At the r²SCAN with HSE06 band edges level, zirconium-site barium (Ba_Zr) in HfZrO4 (HZO) in P2_1, no. 4 (an ordered alloy, with the pure elements as reservoirs) (remark: not converged with the cell's size; not checked against measurements) shows a formation energy with Fermi level in mid gap of 5.79 eV and a most stable charge with Fermi level in mid gap of -2 e.
At the r²SCAN with HSE06 band edges level, a lithium interstitial defect (Li_i) in Al7BN8 in Cm, no. 8 (an ordered alloy, with the pure elements as reservoirs) (remark: a lower state may be missing; not checked against measurements) shows a formation energy with Fermi level in mid gap of 0.59 eV and a most stable charge with Fermi level in mid gap of 1 e.
At the HSE06 level, tellurium-site bromine (Br_Te) in BiSbTe3 in P2/m, no. 10 (an ordered alloy, on the 1e site with 2 Sb + 4 Bi neighbours at a mean 3.23 Å, with the pure elements as reservoirs) (remark: an unsure finite-size correction; not checked against measurements) shows a formation energy with Fermi level in mid gap of -0.54 eV, a most stable charge with Fermi level in mid gap of 1 e and a formation energy with Fermi level at valence band top (charge +1) of -0.86 eV.
According to HSE06, Te on Se's site in 2H-MoSe2 in P63/mmc (with the pure elements as reservoirs) (remark: not checked against measurements) has a formation energy with Fermi level in mid gap of 0.73 eV, a most stable charge with Fermi level in mid gap of 0.00 e and a formation energy with Fermi level at valence band top (charge 0) of 0.73 eV.
According to HSE06, interstitial Cr in CaF2 in Fm-3m (with the pure elements as reservoirs) (remark: a lower state may be missing; a hybrid suits this metal reservoir poorly; not checked against measurements) has a formation energy with Fermi level in mid gap of 1.50 eV, a most stable charge with Fermi level in mid gap of 2 e, a formation energy with Fermi level at valence band top (charge +3) of -11.20 eV, a formation energy with Fermi level at valence band top (charge +2) of -7.94 eV, a formation energy with Fermi level at valence band top (charge +1) of -2.01 eV and a formation energy with Fermi level at valence band top (charge -1) of 14.72 eV.
At the HSE06 level, a titanium interstitial defect (Ti_i) in magnesium aluminate spinel in Fd-3m, no. 227 (with the pure elements as reservoirs) (remark: a lower state may be missing; a hybrid suits this metal reservoir poorly; not checked against measurements) shows a formation energy with Fermi level in mid gap of 2.15 eV, a most stable charge with Fermi level in mid gap of 3 e, a formation energy with Fermi level at valence band top (charge +4) of -10.96 eV, a formation energy with Fermi level at valence band top (charge +3) of -8.62 eV, a formation energy with Fermi level at valence band top (charge +2) of -4.42 eV and a formation energy with Fermi level at valence band top (charge +1) of 1.80 eV.
At the rev-vdW-DF2 with HSE06 band edges level, an argon interstitial defect (Ar_i) in zincblende zinc telluride (with the pure elements as reservoirs) (remark: a lower state may be missing; not checked against measurements) shows a formation energy with Fermi level in mid gap of 2.82 eV and a most stable charge with Fermi level in mid gap of 0.00 e.
At the rev-vdW-DF2 with HSE06 band edges level, lithium-site cadmium (Cd_Li) in ferroelectric lithium niobate in R3c, no. 161 (with the pure elements as reservoirs) (remark: not checked against measurements) shows a formation energy with Fermi level in mid gap of 2.07 eV and a most stable charge with Fermi level in mid gap of 1 e.
According to rev-vdW-DF2 with HSE06 band edges, silicon-site vanadium in ZrSiO4 (zirconium silicate) in I4_1/amd, no. 141 (with the pure elements as reservoirs) (remark: not checked against measurements) has a formation energy with Fermi level in mid gap of 1.71 eV and a most stable charge with Fermi level in mid gap of 1 e.
According to HSE06, Ca on Sr's site in cubic SrTiO3 in Pm-3m (with the pure elements as reservoirs) (remark: not checked against measurements) has a formation energy with Fermi level in mid gap of 0.20 eV, a most stable charge with Fermi level in mid gap of 0.00 e, a formation energy with Fermi level at valence band top (charge +2) of -1.12 eV and a formation energy with Fermi level at valence band top (charge 0) of 0.20 eV.
According to rev-vdW-DF2 with HSE06 band edges, indium-site manganese (Mn_In) in wurtzite indium nitride (with the pure elements as reservoirs) (remark: an unsure finite-size correction; not checked against measurements) has a formation energy with Fermi level in mid gap of -1.57 eV and a most stable charge with Fermi level in mid gap of 2 e.
According to r²SCAN+rVV10 with HSE06 band edges, gallium-site silver (Ag_Ga) in AlGaSb2 in P-4m2, no. 115 (an ordered alloy, with the pure elements as reservoirs) (remark: not checked against measurements) has a formation energy with Fermi level in mid gap of 1.77 eV and a most stable charge with Fermi level in mid gap of -2 e.